{"compound": "CaMgCu", "space_group": "P21/c, no. 14", "method": "PBEsol", "K0 [GPa]": 43}
{"compound": "Pt5Cu3", "space_group": "R-3m, no. 166", "method": "EAM (force field)", "K0 [GPa]": 224}
{"compound": "Ti5AlPb2", "space_group": "I4/mcm, no. 140", "method": "PET-MAD-S 1.6 (machine-learned potential)", "K0 [GPa]": 97}
{"compound": "LiZn3Sc8Ni4", "space_group": "I4/mmm, no. 139", "method": "PET-OMat-S (machine-learned potential)", "K0 [GPa]": 76}
{"compound": "HfZrSi4", "space_group": "P-1, no. 2", "method": "r2SCAN", "K0 [GPa]": 132}
{"compound": "Fe5Rh3", "space_group": "Im-3m, no. 229", "method": "PET-OMat-S (machine-learned potential)", "K0 [GPa]": 188}
{"compound": "Cs2Rb2Cd4SbAs3", "space_group": "I4mm", "method": "PBEsol", "K0 [GPa]": 21}
{"compound": "Zr2Nb2CN", "space_group": "P4mm", "method": "HSE06", "K0 [GPa]": 201}
{"compound": "In2BiSbO8", "space_group": "Immm, no. 71", "method": "SevenNet-0 (machine-learned potential)", "K0 [GPa]": 137}
{"compound": "La6CO5", "space_group": "C2/m", "method": "PBEsol", "K0 [GPa]": 131}
{"compound": "wurtzite InSb", "space_group": "P63mc, no. 186", "method": "r2SCAN", "K0 [GPa]": 43, "observed": "InSb (zincblende, F-43m): bulk modulus 47 GPa"}
{"compound": "Cd2Hg2SSe3", "space_group": "P3m1", "method": "Stillinger-Weber (force field)", "K0 [GPa]": 56}
{"compound": "K4Mg4As2BiSb", "space_group": "I4mm", "method": "r2SCAN", "K0 [GPa]": 26}
{"compound": "ZrPtIn", "space_group": "F-43m, no. 216", "method": "PET-OMat-S (machine-learned potential)", "K0 [GPa]": 115}
{"compound": "Ge3PO4F3", "space_group": "P1, no. 1", "method": "SevenNet-l3i5 (machine-learned potential)", "K0 [GPa]": 10}
{"compound": "TiRuIr2O8", "space_group": "Imm2, no. 44", "method": "r2SCAN", "K0 [GPa]": 279}
{"compound": "Y4PoTe3", "space_group": "Pm-3m, no. 221", "method": "rev-vdW-DF2", "K0 [GPa]": 63}
{"compound": "BaSrBiCl", "space_group": "Cm", "method": "PET-MAD-S 1.6 (machine-learned potential)", "K0 [GPa]": 21}
{"compound": "Ti2N", "space_group": "P-31m, no. 162", "method": "PBEsol", "K0 [GPa]": 215}
{"compound": "Ti3Ni13", "space_group": "P-6m2, no. 187", "method": "MEAM (force field)", "K0 [GPa]": 161}
{"compound": "Cs3Ag3As2", "space_group": "R-3m", "method": "PBEsol", "K0 [GPa]": 22}
{"compound": "Cs2BaSrTe2F2", "space_group": "P4mm, no. 99", "method": "vdW-DF3-opt2", "K0 [GPa]": 27}
{"compound": "Zr5Cu2Al", "space_group": "I4/mmm", "method": "PBEsol", "K0 [GPa]": 114}
{"compound": "Mg3Pb4Se7", "space_group": "C2/m, no. 12", "method": "PBEsol", "K0 [GPa]": 53}
{"compound": "Al3Ga3P5As", "space_group": "P1, no. 1", "method": "PET-OMAD-S (machine-learned potential)", "K0 [GPa]": 77}
{"compound": "Al5As3Sb2", "space_group": "Imm2, no. 44", "method": "PBEsol", "K0 [GPa]": 63}
{"compound": "Pb3CdSeTe3", "space_group": "Cm, no. 8", "method": "PBEsol", "K0 [GPa]": 47}
{"compound": "Rh2CoAl", "space_group": "P3m1, no. 156", "method": "PBEsol", "K0 [GPa]": 221}
{"compound": "AgCu5", "space_group": "P4/mmm, no. 123", "method": "SevenNet-0 (machine-learned potential)", "K0 [GPa]": 128}
{"compound": "Mn3Ge2", "space_group": "R-3m", "method": "r2SCAN", "remark": "doubtful", "K0 [GPa]": 117}
{"compound": "CaRh2Al2", "space_group": "P4/nmm", "method": "PBEsol", "K0 [GPa]": 111}
{"compound": "Cr2Rh5", "space_group": "C2/c, no. 15", "method": "PBEsol", "K0 [GPa]": 290}